When neutral Va_Fe (site 1 of 3) in Fe5Co6Ge (space group Immm) (24-atom cell, from the pure elements) is calculated with MACE-MPA-0 (machine-learned potential), the formation energy is 1.7 eV. When neutral Va_Se in NbWS3Se (space group Pm) (36-atom cell, from the pure elements) is calculated with PET-OMAD-S (machine-learned potential) (remark: doubtful: it includes the strain energy of another functional's geometry), the formation energy is 3.3 eV.